First-principles data

According to GGA-PBEsol, a neutral Au monovacancy (4-fold site) in tetragonal SrAu₂Ga₂ (P4/nmm, #129) (supercell of 30 atoms) has an average DOS within approximately ±0.4 eV of the Fermi level of 0.458 states/eV per atom.